Simulation summary

amorphous InGaZnO4 (cooled at 270 K/ps), Zn atom (with a share of the trapped electrons; neighbours O at 1.99, 2.12 and 2.15 Å; nearest metal Zn at 2.50 Å; 1.81 Å from the defect) at an O vacancy holding one H (charge -1; as H on metal; the missing O was bonded to 1 In, 1 Ga and 2 Zn; nearest metals Zn at 1.7 Å, Zn at 1.8 Å, Ga at 1.8 Å, In at 2.6 Å and Zn at 3.3 Å)
functional: HSE06 ΔSCF on r2SCAN geometries
remark: not checked against measurements; a learned potential made the glass; it may ionize in a larger cell; metals trap two of the electrons, and in HSE06 such forms are almost never as stable as charge +1; without the cell's charged background, about 0.2 eV higher per unit of positive charge
Zn 2p XPS binding energy shift vs. the mean over Zn atoms in the defect-free film: -0.20 eV